First-principles data

| formula | space group | system | method | remark | result |
|---|---|---|---|---|---|
| scandium tungsten oxide (Sc2WO6) | No. 136 | W-site vacancy, defect formation energy minimized over growth conditions | r2SCAN with HSE06 band edges | - | defect formation energy at the valence band maximum (q = +1) 8.49 eV; defect formation energy at the valence band maximum (q = -1) 11.37 eV |
| calcium ruthenium hydride (Ca2RuH6) | No. 225 | at T = 300 K | r2SCAN | - | median phonon lifetime (heat-carrying modes) 12 ps |
| 1L-Bi2Se3/Cd (10-10) | - | - | r2SCAN+rVV10 with HSE06 band edges | this method failed a lab check: a barrier's change between two contacts, against spectra | Schottky barrier height for electrons -0.943 eV |
| BaO17Si5Y4 | No. 11 | Ba antisite on the Y site, 4f (0.35, 0.66, 0.02), growth limit minimizing the defect's ΔHf | r2SCAN with HSE06 band edges | further charges may be stable | midgap formation energy 0.84 eV |